First-principles data

compound	symmetry	system	functional	remark	result
AlGaSb2	P-4m2	Pd-on-Al substitution (PdAl), atomically ordered alloy, each species in equilibrium with its pure elemental phase	r2SCAN+rVV10 with HSE06 band edges	not checked against measurements	defect formation energy with E_F halfway between the VBM and CBM 1.57 eV; favoured charge state with the Fermi energy at the middle of the band gap -1 e
AlInP2	P-4m2	Mo-on-In substitution (MoIn), μ_i = μ_i(pure element) for every species	HSE06	a hybrid suits this metal reservoir poorly; not checked against measurements	defect formation energy with E_F halfway between the VBM and CBM 2.13 eV; favoured charge state with the Fermi energy at the middle of the band gap 0.00 e; E_form at the VBM (q = +1) 1.05 eV; E_form at the VBM (q = 0) 2.13 eV; E_form at the VBM (q = -1) 4.03 eV
B3 AlSb	-	Rh-on-Al substitution (RhAl), μ_i = μ_i(pure element) for every species	r2SCAN+rVV10 with HSE06 band edges	not checked against measurements	defect formation energy with E_F halfway between the VBM and CBM 2.00 eV; favoured charge state with the Fermi energy at the middle of the band gap 0.00 e
zinc-blende CdTe	F-43m	Ir-on-Cd substitution (IrCd), μ_i = μ_i(pure element) for every species	HSE06	a hybrid suits this metal reservoir poorly; not checked against measurements	defect formation energy with E_F halfway between the VBM and CBM 2.75 eV; favoured charge state with the Fermi energy at the middle of the band gap 0.00 e; E_form at the VBM (q = +2) 2.41 eV; E_form at the VBM (q = +1) 2.55 eV; E_form at the VBM (q = 0) 2.75 eV; E_form at the VBM (q = -1) 4.21 eV
MgAl2O4 spinel	Fd-3m	Be on Mg's site, with the pure elements as reservoirs	rev-vdW-DF2 with HSE06 band edges	not checked against measurements	defect formation energy with E_F halfway between the VBM and CBM 0.42 eV; favoured charge state with the Fermi energy at the middle of the band gap 0.00 e
rhombohedral Bi2Te3	R-3m	Ge on Bi's site, with the pure elements as reservoirs	rev-vdW-DF2 with HSE06 band edges	not checked against measurements	defect formation energy with E_F halfway between the VBM and CBM 0.41 eV; favoured charge state with the Fermi energy at the middle of the band gap -1 e
rhombohedral AlLaO3	-	Ru-on-La substitution (RuLa), μ_i = μ_i(pure element) for every species	rev-vdW-DF2 with HSE06 band edges	not checked against measurements	defect formation energy with E_F halfway between the VBM and CBM 10.14 eV; favoured charge state with the Fermi energy at the middle of the band gap -1 e
zinc-blende GaP	F-43m	Pt on Ga's site, with the pure elements as reservoirs	r2SCAN with HSE06 band edges	not checked against measurements	defect formation energy with E_F halfway between the VBM and CBM 1.55 eV; favoured charge state with the Fermi energy at the middle of the band gap -1 e
AlGa3P4	P-43m	interstitial Mo atom (Mo_{i}), atomically ordered alloy, each species in equilibrium with its pure elemental phase	HSE06	a lower state may be missing; a hybrid suits this metal reservoir poorly; not checked against measurements	defect formation energy with E_F halfway between the VBM and CBM 3.31 eV; favoured charge state with the Fermi energy at the middle of the band gap 0.00 e; E_form at the VBM (q = +2) 1.74 eV; E_form at the VBM (q = +1) 2.23 eV; E_form at the VBM (q = 0) 3.31 eV
CdMg3Te4	P-43m	interstitial Au atom (Au_{i}), atomically ordered alloy, each species in equilibrium with its pure elemental phase	rev-vdW-DF2 with HSE06 band edges	a lower state may be missing; not checked against measurements	defect formation energy with E_F halfway between the VBM and CBM 1.11 eV; favoured charge state with the Fermi energy at the middle of the band gap 1 e
wurtzite CdS	P6_3mc	interstitial Ar atom (Ar_{i}), μ_i = μ_i(pure element) for every species	HSE06	a lower state may be missing; not checked against measurements	defect formation energy with E_F halfway between the VBM and CBM 2.61 eV; favoured charge state with the Fermi energy at the middle of the band gap 0.00 e; E_form at the VBM (q = 0) 2.61 eV
Bi3SbTe6	R-3m	H-on-Te substitution (HTe), ordered alloy, Wyckoff 6c, site coordination 3 Bi, d_avg = 3.07 Å, all Δμ = 0 vs. the pure elements	rev-vdW-DF2 with HSE06 band edges	not checked against measurements	defect formation energy with E_F halfway between the VBM and CBM 1.84 eV; favoured charge state with the Fermi energy at the middle of the band gap 1 e